PET-OMat-S (machine-learned potential) predicts that Cd<sub>5</sub>ZnS<sub>5</sub>Se (P31m) has a volume of 26 Å³/atom.
rVV10 predicts that GeSi7C8 (P3m1) (-1% uniaxial strain along [0001]) has a hole mass (harmonic mean over directions) of 0.646 m_e, an energy relative to the unstrained cell of 1.726 meV/atom and a uniaxial stress, positive in tension of -5.135 GPa.
PBE gives HfZrCoP (Pm) a volume of 16 Å³/atom.
PBE predicts that magnesium oxide (MgO) (R-3m) (biaxial ε<sub>∥</sub> = +1%, (0001) plane) (remark: doubtful) has a hole mass (harmonic mean over directions) of 1.398 m_e.
rev-vdW-DF2 predicts that GaB<sub>3</sub>N<sub>4</sub> (C2/m) has a volume of 10 Å³/atom.
PBE gives monoclinic Sr2RuSnO6 (C2/m) (uniaxial strain ∥ [100]: -0.5%) a magnetic moment of 0.2 μB/atom.
PBEsol predicts that Co<sub>5</sub>Pd (Cm) (moments aligned ferromagnetically) has a formation energy of 0.1 eV/atom.
PBE+D3(BJ) predicts that CdHg3Br8 (P-42m) (+2% biaxial strain in the (001) plane, other dimensions held) has an energy relative to the unstrained cell of 2.540 meV/atom and a mean in-plane stress, positive in tension of 0.662 GPa.